orthorhombic ordered InAs0.8Sb0.2 in Imm2 by PET-OMAD-S (machine-learned potential) → elastic Debye temperature 220.0 K
orthorhombic AgMo3 in Cmmm, (010) facet, 6.5 Å thick film by r2SCAN → surface energy 2.27 J/m²
Tl2Se5, (010)-cut slab, ≈12 Å thick, Se → S substitution at the outermost Se sites by PBEsol → theoretical smallest direct gap 0.342 eV
Ca4La4Ag16Si15Ge in I4mm by HSE06 → density of states within about 0.4 eV of the Fermi level 0.227 states/eV per atom
orthorhombic AgMgKSe2 in Cmme, neutral silver-on-magnesium antisite defect, 30-atom simulation cell, with respect to the elemental phases by PET-MAD-S 1.6 (machine-learned potential) → formation energy 2.76 eV
CaPt2GaSi in P4/nmm, (100) surface, 8.3 Å film by r2SCAN+D3(BJ)-ATM → density of states within about 0.2 eV of the Fermi level 0.469 states/eV per atom
orthorhombic Pd4Pt5 in Immm, (010) facet, 4.1 Å thick film by PBEsol → work function 5.21 eV
cubic titanium arsenide in P213, (001) facet, 5.0 Å thick film by r2SCAN → surface energy 0.31 J/m²